Calculated properties

According to r²SCAN, Ho2O2S (holmium oxysulfide) (P-3m1) has an E_form of -3.58 eV per atom.